gas-phase reaction Ca(Me-amd)2 + H2O → Ca(OH)(Me-amd) + HMe-amd, Me-amd: N,N'-dimethylacetamidinato by ωB97M-V//PBE0-D3(BJ) (remark: not checked against measurements; the saddle lies below the separated products; the reactants first form a complex; the barrier from the reactants' complex may be much higher) → Gibbs energy of activation at 298 K and 1 bar (one step, from separated reactants) -22 kJ/mol, Gibbs energy of activation at 500 K and 1 bar (one step, from separated reactants) 6 kJ/mol, Gibbs energy of activation at 700 K and 1 bar (one step, from separated reactants) 34 kJ/mol